compound, case, method, remark, result
"2H-MoSe2:I (P63/mmc, 6.25% Se-site substitution, [I] = 2.0×10²¹ cm⁻³)", "layered bulk crystal, periodic neutral dopants, pristine r2SCAN+rVV10 cell, no SOC", HSE06 on r2SCAN+rVV10 geometries, not checked against measurements; its carriers are neither clearly free nor bound; the conduction band edge is ill-defined, "doping-induced conduction band edge shift ΔE_c for the lowest split level (majority spin) -0.790 eV; spectral weight of the lowest sublevel of the split conduction band edge (majority spin) 21 %; shift of the second-lowest majority-spin component of the split CBM relative to the undoped CBM -0.272 eV; w_2 of the split conduction band minimum (majority spin) 31 %; majority-spin shift of the third-lowest conduction-band-edge sublevel upon doping -0.074 eV; share of spectral weight in the third-lowest sublevel of the split CBM, majority spin 24 %"
V-substituted 3C-SiC (F-43m) at a doping level of 3.0×10²¹ atoms/cm³ (6.25% of Si lattice positions), "ordered doping, neutral -42m-symmetry centers, lattice parameters constrained to undoped r2SCAN values, excluding spin-orbit coupling", LAK on r2SCAN geometries, "not checked against measurements; another form is close in energy, and other methods may prefer it", doping-induced conduction band edge shift ΔE_c for the lowest split level (majority spin) -0.071 eV; spectral weight of the lowest sublevel of the split conduction band edge (majority spin) 81 %; shift of the second-lowest majority-spin component of the split CBM relative to the undoped CBM 1.839 eV; w_2 of the split conduction band minimum (majority spin) 8 %
Se-site-doped 2H-MoSe2 (P63/mmc) with an atomic ratio O/(Se + O) of 2.08% (6.7×10²⁰ cm⁻³), "layered bulk crystal, periodic neutral dopants, pristine r2SCAN+rVV10 cell, no SOC", TASK on r2SCAN+rVV10 geometries, not checked against measurements, "shift of the lowest split CBM level upon doping 0.031 eV; spectral weight (split conduction band edge, lowest level) 81 %; dopant-induced shift of the second-lowest CBM sublevel 0.130 eV; spectral weight carried by the second-lowest level arising from the conduction-band-edge splitting 9 %"
InAlP2 (P-4m2) with S on 6.25% of the P sites (1.4×10²¹ cm⁻³), "ordered alloy, periodic array of neutral dopants, at the undoped r2SCAN lattice, no spin-orbit coupling", TASK on r2SCAN geometries, not checked against measurements, "shift of the lowest split CBM level upon doping -0.271 eV; spectral weight (split conduction band edge, lowest level) 41 %; dopant-induced shift of the second-lowest CBM sublevel 0.027 eV; spectral weight carried by the second-lowest level arising from the conduction-band-edge splitting 50 %"
InGaZnO4 (R3m) with As on 11.1% of the In sites (1.4×10²¹ cm⁻³), "crystal with Ga and Zn in separate layers, periodic array of neutral dopants, at the undoped r2SCAN lattice, site symmetry m, no spin-orbit coupling", TASK on r2SCAN geometries, "not checked against measurements; another form is close in energy, and other methods may prefer it; the conduction band edge is ill-defined", "shift of the lowest split CBM level upon doping -1.940 eV; spectral weight (split conduction band edge, lowest level) 17 %; dopant-induced shift of the second-lowest CBM sublevel 0.325 eV; spectral weight carried by the second-lowest level arising from the conduction-band-edge splitting 80 %"
"Pb-substituted InGaZnO4 (R3m, 11.1% of the Zn sublattice, 1.4×10²¹ cm⁻³)", "Ga and Zn on separate crystal planes, periodically arranged neutral dopants, cell fixed to the undoped r2SCAN one, spin-orbit interaction omitted", LAK on r2SCAN geometries, not checked against measurements; the conduction band edge is ill-defined, "shift of the lowest split CBM level upon doping -1.121 eV; spectral weight (split conduction band edge, lowest level) 39 %; dopant-induced shift of the second-lowest CBM sublevel 0.541 eV; spectral weight carried by the second-lowest level arising from the conduction-band-edge splitting 59 %"
"ZnSe:In (F-43m, N_In = 6.9×10²⁰ cm⁻³, 3.12% of Zn sites)", "neutral dopants arranged periodically, fixed undoped r2SCAN cell, without spin-orbit interaction", TASK on r2SCAN geometries, not checked against measurements; its carriers are neither clearly free nor bound; the conduction band edge is ill-defined, doping-induced conduction band edge shift ΔE_c for the lowest split level (majority spin) -0.546 eV; spectral weight of the lowest sublevel of the split conduction band edge (majority spin) 44 %; shift of the second-lowest majority-spin component of the split CBM relative to the undoped CBM 0.219 eV; w_2 of the split conduction band minimum (majority spin) 54 %
"S-doped AlP (F-43m, 6.25% of P sites substituted, 1.5×10²¹ cm⁻³)", "neutral dopants arranged periodically, fixed undoped r2SCAN cell, without spin-orbit interaction", r2SCAN, not checked against measurements, "shift of the lowest split CBM level upon doping -0.193 eV; spectral weight (split conduction band edge, lowest level) 33 %; dopant-induced shift of the second-lowest CBM sublevel 0.000 eV; spectral weight carried by the second-lowest level arising from the conduction-band-edge splitting 67 %"
"P-doped ZnO (P63mc, 6.25% of Zn sites substituted, 2.6×10²¹ cm⁻³)", "neutral-dopant supercell, cell held at the pristine r2SCAN lattice, mirror-only site symmetry, spin-orbit coupling omitted", HSE06 on r2SCAN geometries, not checked against measurements, "shift of the lowest split CBM level upon doping -2.419 eV; spectral weight (split conduction band edge, lowest level) 11 %; dopant-induced shift of the second-lowest CBM sublevel 0.283 eV; spectral weight carried by the second-lowest level arising from the conduction-band-edge splitting 73 %"
S-site-doped 2H-MoS2 (P63/mmc) with an atomic ratio I/(S + I) of 1% (3.7×10²⁰ cm⁻³), "layered bulk crystal, periodic neutral dopants, pristine r2SCAN+rVV10 cell, no SOC", r2SCAN on r2SCAN+rVV10 geometries, not checked against measurements; its carriers are neither clearly free nor bound; the conduction band edge is ill-defined, "doping-induced conduction band edge shift ΔE_c for the lowest split level (majority spin) -0.169 eV; spectral weight of the lowest sublevel of the split conduction band edge (majority spin) 37 %; shift of the second-lowest majority-spin component of the split CBM relative to the undoped CBM 0.002 eV; w_2 of the split conduction band minimum (majority spin) 32 %; majority-spin shift of the third-lowest conduction-band-edge sublevel upon doping 0.045 eV; share of spectral weight in the third-lowest sublevel of the split CBM, majority spin 20 %"
"GaSb:Ge (F-43m, N_Ge = 5.5×10²⁰ cm⁻³, 3.12% of Ga sites)", "periodically arranged neutral impurities, cell dimensions from r2SCAN+rVV10 for the undoped crystal, no spin-orbit interaction", r2SCAN, not checked against measurements, "shift of the lowest split CBM level upon doping -0.278 eV; spectral weight (split conduction band edge, lowest level) 43 %; dopant-induced shift of the second-lowest CBM sublevel 0.048 eV; spectral weight carried by the second-lowest level arising from the conduction-band-edge splitting 54 %"
SiGe (F-43m) with S on 1.56% of the Si sites (3.7×10²⁰ cm⁻³), "ordered alloy, periodic array of neutral dopants, at the undoped r2SCAN lattice, site symmetry -43m, no spin-orbit coupling", r2SCAN, "not checked against measurements; another form is close in energy, and other methods may prefer it; its carriers are neither clearly free nor bound; the conduction band edge is ill-defined", "shift of the lowest split CBM level upon doping -0.225 eV; spectral weight (split conduction band edge, lowest level) 33 %; dopant-induced shift of the second-lowest CBM sublevel 0.028 eV; spectral weight carried by the second-lowest level arising from the conduction-band-edge splitting 40 %; shift of the third-lowest component of the split CBM relative to the undoped CBM 0.146 eV; spectral weight of the third-lowest CBM-derived level 25 %"
InGaZnO4 (R3m) with Sb on 11.1% of the Ga sites (1.4×10²¹ cm⁻³), "crystal with Ga and Zn in separate layers, periodic array of neutral dopants, at the undoped r2SCAN lattice, site symmetry m, no spin-orbit coupling", HSE06 on r2SCAN geometries, "not checked against measurements; another form is close in energy, and other methods may prefer it; the conduction band edge is ill-defined", "shift of the lowest split CBM level upon doping -1.208 eV; spectral weight (split conduction band edge, lowest level) 55 %; dopant-induced shift of the second-lowest CBM sublevel 0.813 eV; spectral weight carried by the second-lowest level arising from the conduction-band-edge splitting 44 %"
"2H-MoS2:Sb (P63/mmc, 6.25% S-site substitution, [Sb] = 2.3×10²¹ cm⁻³)", "layered bulk crystal, periodic neutral dopants, pristine r2SCAN+rVV10 cell, no SOC", LAK on r2SCAN+rVV10 geometries, not checked against measurements; its carriers are neither clearly free nor bound, "doping-induced shift ΔE of the lowest sublevel of the split CB edge for minority-spin electrons -0.006 eV; spectral weight, lowest split CBM level (minority spin) 58 %; ΔE on doping, 2nd-lowest split CBM level (minority spin) 0.034 eV; CBM spectral weight in the second lowest of its split levels (minority spin) 14 %; doping-induced shift of the third-lowest level into which the conduction band edge splits, minority spin 0.134 eV; minority-spin spectral weight of the third-lowest level of the split bottom of the conduction band 17 %"
"Si-doped AlAs (F-43m, 6.25% of As sites substituted, 1.4×10²¹ cm⁻³)", "neutral dopants arranged periodically, fixed undoped r2SCAN cell, without spin-orbit interaction", LAK on r2SCAN geometries, not checked against measurements, "shift of the lowest split CBM level upon doping 0.043 eV; spectral weight (split conduction band edge, lowest level) 67 %; dopant-induced shift of the second-lowest CBM sublevel 0.137 eV; spectral weight carried by the second-lowest level arising from the conduction-band-edge splitting 33 %"
"Ce-doped ZnO (P63mc, 2.78% of Zn sites substituted, 1.2×10²¹ cm⁻³)", "neutral-dopant supercell, cell held at the pristine r2SCAN lattice, mirror-only site symmetry, spin-orbit coupling omitted", HSE06 on r2SCAN geometries, "not checked against measurements; another form is close in energy, and other methods may prefer it", doping-induced conduction band edge shift ΔE_c for the lowest split level (majority spin) -0.704 eV; spectral weight of the lowest sublevel of the split conduction band edge (majority spin) 15 %; shift of the second-lowest majority-spin component of the split CBM relative to the undoped CBM 0.073 eV; w_2 of the split conduction band minimum (majority spin) 79 %
"AlSb:C (F-43m, N_C = 2.7×10²⁰ cm⁻³, 1.56% of Sb sites)", "periodically arranged neutral impurities, cell dimensions from r2SCAN+rVV10 for the undoped crystal, no spin-orbit interaction", LAK on r2SCAN geometries, not checked against measurements, "shift of the lowest split CBM level upon doping -0.021 eV; spectral weight (split conduction band edge, lowest level) 67 %; dopant-induced shift of the second-lowest CBM sublevel 0.084 eV; spectral weight carried by the second-lowest level arising from the conduction-band-edge splitting 29 %"
Sb_Ti-doped cubic SrTiO3 (Pm-3m) at 12.5% Ti-site occupancy (2.1×10^21 cm^-3), "neutral dopants arranged periodically, fixed undoped r2SCAN cell, without spin-orbit interaction", LAK on r2SCAN geometries, not checked against measurements; forms that distort the whole host were lower, "shift of the lowest split CBM level upon doping 0.189 eV; spectral weight (split conduction band edge, lowest level) 73 %; dopant-induced shift of the second-lowest CBM sublevel 0.522 eV; spectral weight carried by the second-lowest level arising from the conduction-band-edge splitting 19 %"
"BAs:S (F-43m, N_S = 5.7×10²⁰ cm⁻³, 1.56% of As sites)", "neutral dopants arranged periodically, fixed undoped r2SCAN cell, without spin-orbit interaction", TASK on r2SCAN geometries, not checked against measurements, "shift of the lowest split CBM level upon doping -0.088 eV; spectral weight (split conduction band edge, lowest level) 80 %; dopant-induced shift of the second-lowest CBM sublevel -0.034 eV; spectral weight carried by the second-lowest level arising from the conduction-band-edge splitting 15 %"
"MgZnO2 (space group 26, Pmc2₁) with an Mo concentration of 6.6×10²⁰ cm⁻³ on Zn sites (3.12% of them)", "ordered alloy, periodic array of neutral dopants, at the undoped r2SCAN lattice, site symmetry 1, no spin-orbit coupling", TASK on r2SCAN geometries, "not checked against measurements; another form is close in energy, and other methods may prefer it; its carriers are neither clearly free nor bound; the conduction band edge is ill-defined", doping-induced conduction band edge shift ΔE_c for the lowest split level (majority spin) -0.407 eV; spectral weight of the lowest sublevel of the split conduction band edge (majority spin) 24 %; shift of the second-lowest majority-spin component of the split CBM relative to the undoped CBM 0.035 eV; w_2 of the split conduction band minimum (majority spin) 72 %
"Be-doped GaAlAs2 (P-4m2, 1.4×10²¹ cm⁻³, 12.5% of Ga sites substituted)", "chemically ordered alloy, periodic neutral impurities, r2SCAN lattice of the undoped host, spin-orbit coupling neglected", r2SCAN, not checked against measurements, "shift of the lowest split CBM level upon doping 0.061 eV; spectral weight (split conduction band edge, lowest level) 50 %; dopant-induced shift of the second-lowest CBM sublevel 0.294 eV; spectral weight carried by the second-lowest level arising from the conduction-band-edge splitting 46 %"
"S-doped SiGe (F-43m, 6.25% of Si sites substituted, 1.5×10²¹ cm⁻³)", "chemically ordered alloy, ordered neutral dopants, lattice constants fixed at pristine r2SCAN values, dopant site symmetry -43m, SOC neglected", LAK on r2SCAN geometries, "not checked against measurements; another form is close in energy, and other methods may prefer it; its carriers are neither clearly free nor bound; the conduction band edge is ill-defined", "shift of the lowest split CBM level upon doping -0.379 eV; spectral weight (split conduction band edge, lowest level) 50 %; dopant-induced shift of the second-lowest CBM sublevel 0.152 eV; spectral weight carried by the second-lowest level arising from the conduction-band-edge splitting 42 %"
AlAs (F-43m) with O on 1.56% of the As sites (3.4×10²⁰ cm⁻³), "periodic array of neutral dopants, at the undoped r2SCAN lattice, site symmetry 3m, no spin-orbit coupling", TASK on r2SCAN geometries, not checked against measurements, "doping-induced shift ΔE of the lowest sublevel of the split CB edge for minority-spin electrons -0.211 eV; spectral weight, lowest split CBM level (minority spin) 15 %; ΔE on doping, 2nd-lowest split CBM level (minority spin) 0.015 eV; CBM spectral weight in the second lowest of its split levels (minority spin) 66 %; doping-induced shift of the third-lowest level into which the conduction band edge splits, minority spin 0.220 eV; minority-spin spectral weight of the third-lowest level of the split bottom of the conduction band 18 %"